{"formula": "bulk Si (Fd-3m) containing Te_Si defects at a site fraction of 1.85% (9.2×10²⁰ cm⁻³)", "case": "neutral dopants arranged periodically, fixed undoped r2SCAN cell, without spin-orbit interaction", "xc": "HSE06 on r²SCAN geometries", "remark": "not checked against measurements", "Fermi level above the conduction band edge (undoped host with as many electrons in jellium) [eV]": 0.400}
{"formula": "4H polytype of SiC (P6₃mc) with antimony substituted for 2.78% of its silicon atoms (1.3×10²¹ dopants per cm³)", "case": "ordered neutral k-site dopants, 4 C neighbors, undoped-host lattice (r2SCAN), site sym. 3m, w/o SOC", "xc": "DFT-r2SCAN", "remark": "not checked against measurements; another form is close in energy, and other methods may prefer it", "Fermi level above the conduction band edge (undoped host with as many electrons in jellium) [eV]": 0.379}
{"formula": "bulk Ge (Fd-3m) containing P_Ge defects at a site fraction of 1.85% (8.1×10²⁰ cm⁻³)", "case": "periodic dopants in the neutral charge state, undoped r2SCAN lattice vectors, spin-orbit effects omitted, bottom of the conduction band taken at L", "xc": "LAK on r²SCAN geometries", "remark": "not checked against measurements", "Fermi level above the conduction band edge (undoped host with as many electrons in rigid bands) [eV]": 0.399, "density of states at the Fermi level (undoped host with as many electrons in rigid bands) [per eV per cm³]": 5.4e+21}
{"formula": "cubic In2O3 (Ia-3) doped with 1.9×10²¹ cm⁻³ Cl (4.17% of the O sites)", "case": "neutral dopants arranged periodically, fixed undoped r2SCAN cell, without spin-orbit interaction", "xc": "DFT-r2SCAN", "remark": "not checked against measurements", "Fermi level above the conduction band edge [eV]": 1.672}
{"formula": "bulk SiGe (F-43m) in which 3.12% of the germanium sites are occupied by phosphorus (impurity density 7.3×10²⁰ cm⁻³)", "case": "long-range-ordered alloy, regularly spaced neutral dopants, constrained to the pristine r2SCAN cell, no SO coupling", "xc": "LAK on r²SCAN geometries", "remark": "not checked against measurements", "Fermi level above the conduction band edge (undoped host with as many electrons in rigid bands) [eV]": 0.226, "density of states at the Fermi level (undoped host with as many electrons in rigid bands) [per eV per cm³]": 5.1e+21}
{"formula": "hexagonal ZnO (P63mc) with I substituting for 6.25% of the O atoms (2.6×10²¹ cm⁻³)", "case": "neutral dopants arranged periodically, fixed undoped r2SCAN cell, without spin-orbit interaction", "xc": "LAK on r²SCAN geometries", "remark": "not checked against measurements", "Fermi level above the conduction band edge (undoped host with as many electrons in jellium) [eV]": 1.746}
{"formula": "cubic In2O3 (space group Ia-3) in which Zr replaces 3.12% of the In atoms (9.5×10²⁰ cm⁻³)", "case": "ordered neutral dopants, site CN = 6 (O neighbors), undoped-host lattice (r2SCAN), site sym. 2, w/o SOC", "xc": "TASK on r²SCAN geometries", "remark": "not checked against measurements; another form is close in energy, and other methods may prefer it", "Fermi level above the conduction band edge (undoped host with as many electrons in jellium) [eV]": 1.119}
{"formula": "heavily selenium-doped GaAs (F-43m, 1.4×10²¹ dopant atoms/cm³ on 6.25% of the arsenic sites)", "case": "neutral dopants arranged periodically, fixed undoped r2SCAN cell, without spin-orbit interaction", "xc": "HSE06 on r²SCAN geometries", "remark": "not checked against measurements; the Fermi level is uncertain; the sampled k-points may miss some valleys", "Fermi level above the conduction band edge [eV]": 0.904}
{"formula": "hydrogen-doped SnO2 (P42/mnm) with [H_O] = 5.7×10²⁰ cm⁻³ (1.04% of that sublattice)", "case": "neutral dopants arranged periodically, fixed undoped r2SCAN cell, without spin-orbit interaction", "xc": "DFT-r2SCAN", "remark": "not checked against measurements", "Fermi level above the conduction band edge (undoped host with as many electrons in rigid bands) [eV]": 0.899, "density of states at the Fermi level (undoped host with as many electrons in rigid bands) [per eV per cm³]": 1.2e+21}
{"formula": "bulk SiGe (F-43m) in which 3.7% of the germanium sites are occupied by phosphorus (impurity density 8.7×10²⁰ cm⁻³)", "case": "long-range-ordered alloy, regularly spaced neutral dopants, constrained to the pristine r2SCAN cell, no SO coupling", "xc": "HSE06 on r²SCAN geometries", "remark": "not checked against measurements", "Fermi level above the conduction band edge (undoped host with as many electrons in jellium) [eV]": 0.269}
{"formula": "antimony-doped SnO2 (P42/mnm) with [Sb_Sn] = 8.6×10²⁰ cm⁻³ (3.12% of that sublattice)", "case": "neutral dopants arranged periodically, fixed undoped r2SCAN cell, without spin-orbit interaction", "xc": "DFT-r2SCAN", "remark": "not checked against measurements", "Fermi level above the conduction band edge (undoped host with as many electrons in rigid bands) [eV]": 1.115, "density of states at the Fermi level (undoped host with as many electrons in rigid bands) [per eV per cm³]": 1.5e+21}
{"formula": "InGaZnO4 (space group R3m) doped with 3.1×10²¹ cm⁻³ Ti on 25% of the Ga sites", "case": "gallium and zinc occupying different crystal layers, neutral dopant superlattice, r2SCAN cell parameters of the undoped host, SOC excluded", "xc": "TASK on r²SCAN geometries", "remark": "not checked against measurements; the band is ill-defined, so it's taken as rigid; dopant states pin the Fermi level, so the carrier count is an estimate", "Fermi level above the conduction band edge [eV]": 1.167}
{"formula": "4H-SiC (space group P6₃mc) with 1.56% of the C atoms replaced by Sb (7.6×10²⁰ cm⁻³)", "case": "ordered neutral h-site dopants, 4 Si neighbors, undoped-host lattice (r2SCAN), site sym. 3m, w/o SOC", "xc": "LAK on r²SCAN geometries", "remark": "not checked against measurements; another form is close in energy, and other methods may prefer it", "Fermi level above the conduction band edge (undoped host with as many electrons in jellium) [eV]": 0.285}
{"formula": "GaN:Sn (P6_3mc, N_Sn = 6.1×10²⁰ cm⁻³, substitutional on 1.39% of the Ga sublattice)", "case": "neutral dopants arranged periodically, fixed undoped r2SCAN cell, without spin-orbit interaction", "xc": "TASK on r²SCAN geometries", "remark": "not checked against measurements", "Fermi level above the conduction band edge (undoped host with as many electrons in jellium) [eV]": 0.947}
{"formula": "3C-SiC (F-43m) with As on 6.25% of the Si sites (3.0×10²¹ cm⁻³)", "case": "periodic array of neutral dopants, at the undoped r2SCAN lattice, no spin-orbit coupling", "xc": "HSE06 on r²SCAN geometries", "remark": "not checked against measurements", "Fermi level above the conduction band edge (undoped host with as many electrons in rigid bands) [eV]": 0.983, "density of states at the Fermi level (undoped host with as many electrons in rigid bands) [per eV per cm³]": 5.4e+21}
{"formula": "hexagonal GaN (P63mc) with Sn substituting for 6.25% of the Ga atoms (2.7×10²¹ cm⁻³)", "case": "neutral dopants arranged periodically, fixed undoped r2SCAN cell, without spin-orbit interaction", "xc": "LAK on r²SCAN geometries", "remark": "not checked against measurements", "Fermi level above the conduction band edge (undoped host with as many electrons in jellium) [eV]": 1.865}
{"formula": "Sn-substituted R3m InGaZnO4 (In-site fraction 6.25%, dopant density 7.7×10²⁰ cm⁻³)", "case": "gallium and zinc occupying different crystal layers, neutral dopant superlattice, r2SCAN cell parameters of the undoped host, SOC excluded", "xc": "TASK on r²SCAN geometries", "remark": "not checked against measurements", "Fermi level above the conduction band edge [eV]": 0.908}
{"formula": "Bi-doped 3C-SiC (F-43m) with 3.7% of the C sites substituted (1.8×10²¹ cm⁻³)", "case": "neutral dopants arranged periodically, fixed undoped r2SCAN cell, without spin-orbit interaction", "xc": "DFT-r2SCAN", "remark": "not checked against measurements", "Fermi level above the conduction band edge [eV]": 0.611}
{"formula": "ZnO:F (P6_3mc, N_F = 8.8×10²⁰ cm⁻³, substitutional on 2.08% of the O sublattice)", "case": "neutral dopants arranged periodically, fixed undoped r2SCAN cell, without spin-orbit interaction", "xc": "HSE06 on r²SCAN geometries", "remark": "not checked against measurements", "Fermi level above the conduction band edge [eV]": 1.026}
{"formula": "hexagonal GaN (P63mc) with O substituting for 6.25% of the N atoms (2.7×10²¹ cm⁻³)", "case": "neutral dopants arranged periodically, fixed undoped r2SCAN cell, without spin-orbit interaction", "xc": "HSE06 on r²SCAN geometries", "remark": "not checked against measurements", "Fermi level above the conduction band edge (undoped host with as many electrons in jellium) [eV]": 1.992}
{"formula": "ZnO (P63mc) with Si on 2.78% of the Zn sites (1.2×10²¹ cm⁻³)", "case": "periodic array of neutral dopants, at the undoped r2SCAN lattice, no spin-orbit coupling", "xc": "TASK on r²SCAN geometries", "remark": "not checked against measurements", "Fermi level above the conduction band edge (undoped host with as many electrons in jellium) [eV]": 1.641}
{"formula": "4H-SiC (space group P6₃mc) with 0.781% of the C atoms replaced by P (3.8×10²⁰ cm⁻³)", "case": "ordered neutral k-site dopants, 4 Si neighbors, undoped-host lattice (r2SCAN), site sym. 3m, w/o SOC", "xc": "LAK on r²SCAN geometries", "remark": "not checked against measurements; another form is close in energy, and other methods may prefer it", "Fermi level above the conduction band edge (undoped host with as many electrons in rigid bands) [eV]": 0.207, "density of states at the Fermi level (undoped host with as many electrons in rigid bands) [per eV per cm³]": 4e+21}
{"formula": "InAs (F-43m) with S on 6.25% of the As sites (1.1×10²¹ cm⁻³)", "case": "periodic array of neutral dopants, at the undoped r2SCAN+rVV10 lattice, no spin-orbit coupling", "xc": "LAK on r²SCAN geometries", "remark": "not checked against measurements; the sampled k-points may miss some valleys", "Fermi level above the conduction band edge [eV]": 1.298}
{"formula": "cubic In2O3 (space group Ia-3) in which Hf replaces 3.12% of the In atoms (9.5×10²⁰ cm⁻³)", "case": "ordered neutral dopants, site CN = 6 (O neighbors), undoped-host lattice (r2SCAN), site sym. 2, w/o SOC", "xc": "TASK on r²SCAN geometries", "remark": "not checked against measurements; another form is close in energy, and other methods may prefer it", "Fermi level above the conduction band edge [eV]": 1.083}
{"formula": "heavily selenium-doped InAs (F-43m, 1.1×10²¹ dopant atoms/cm³ on 6.25% of the arsenic sites)", "case": "without spin-orbit coupling, r2SCAN+rVV10 cell size and shape kept as before doping, periodically spaced neutral dopants", "xc": "DFT-r2SCAN", "remark": "not checked against measurements", "Fermi level above the conduction band edge (undoped host with as many electrons in rigid bands) [eV]": 1.450, "density of states at the Fermi level (undoped host with as many electrons in rigid bands) [per eV per cm³]": 5.3e+21}
{"formula": "InGaZnO4 (space group R3m) doped with 3.1×10²¹ cm⁻³ F on 6.25% of the O sites", "case": "crystal with Ga and Zn in separate layers, periodic array of neutral dopants, site beside 1 Ga and 3 Zn, at the undoped r2SCAN lattice, site symmetry 3m, no spin-orbit coupling", "xc": "HSE06 on r²SCAN geometries", "remark": "not checked against measurements; another form is close in energy, and other methods may prefer it", "Fermi level above the conduction band edge (undoped host with as many electrons in jellium) [eV]": 2.116}
{"formula": "chlorine-doped SnO2 (P42/mnm) with [Cl_O] = 5.7×10²⁰ cm⁻³ (1.04% of that sublattice)", "case": "ordered neutral dopants, lattice constants fixed at pristine r2SCAN values, dopant site symmetry mm2, SOC neglected", "xc": "TASK on r²SCAN geometries", "remark": "not checked against measurements; another form is close in energy, and other methods may prefer it", "Fermi level above the conduction band edge (undoped host with as many electrons in rigid bands) [eV]": 0.827, "density of states at the Fermi level (undoped host with as many electrons in rigid bands) [per eV per cm³]": 1.2e+21}
{"formula": "InGaZnO4 (R3m) with Hf on 4% of the Ga sites (4.9×10²⁰ cm⁻³)", "case": "crystal with Ga and Zn in separate layers, periodic array of neutral dopants, at the undoped r2SCAN lattice, no spin-orbit coupling", "xc": "LAK on r²SCAN geometries", "remark": "not checked against measurements", "Fermi level above the conduction band edge (undoped host with as many electrons in rigid bands) [eV]": 0.762, "density of states at the Fermi level (undoped host with as many electrons in rigid bands) [per eV per cm³]": 1.2e+21}
{"formula": "bulk InAs (F-43m) in which 1.56% of the indium sites are occupied by silicon (impurity density 2.8×10²⁰ cm⁻³)", "case": "without spin-orbit coupling, r2SCAN+rVV10 cell size and shape kept as before doping, periodically spaced neutral dopants", "xc": "LAK on r²SCAN geometries", "remark": "not checked against measurements; the Fermi level is uncertain; the sampled k-points may miss some valleys", "Fermi level above the conduction band edge [eV]": 1.076}
{"formula": "SnO2 (P42/mnm) with Nb on 2.08% of the Sn sites (5.7×10²⁰ cm⁻³)", "case": "periodic array of neutral dopants, at the undoped r2SCAN lattice, no spin-orbit coupling", "xc": "LAK on r²SCAN geometries", "remark": "not checked against measurements; dopant states pin the Fermi level, so the carrier count is an estimate", "Fermi level above the conduction band edge (undoped host with as many electrons in rigid bands) [eV]": 0.727, "density of states at the Fermi level (undoped host with as many electrons in rigid bands) [per eV per cm³]": 1e+21}
{"formula": "4H polytype of SiC (P6₃mc) with arsenic substituted for 2.78% of its carbon atoms (1.3×10²¹ dopants per cm³)", "case": "ordered neutral h-site dopants, 4 Si neighbors, undoped-host lattice (r2SCAN), site sym. 3m, w/o SOC", "xc": "LAK on r²SCAN geometries", "remark": "not checked against measurements; another form is close in energy, and other methods may prefer it", "Fermi level above the conduction band edge (undoped host with as many electrons in jellium) [eV]": 0.372}
{"formula": "c-Ge (Fd-3m) containing 1.4×10²¹ Bi atoms per cm³ on lattice sites (3.12 at.%)", "case": "periodic dopants in the neutral charge state, undoped r2SCAN lattice vectors, spin-orbit effects omitted, bottom of the conduction band taken at L", "xc": "DFT-r2SCAN", "remark": "not checked against measurements; the sampled k-points may miss some valleys", "Fermi level above the conduction band edge (undoped host with as many electrons in jellium) [eV]": 0.523}